Simulation summary

* BaCu2Ge2O7 [Pnma]: r2SCAN+U minimum Ge–O interatomic distance 1.74 Å, minimum Cu–O interatomic distance 1.92 Å, minimum Ba–O interatomic distance 2.69 Å
* Pr10C4Br15 [P-1]: r2SCAN+rVV10 cell volume per atom 29.6 Å³ per atom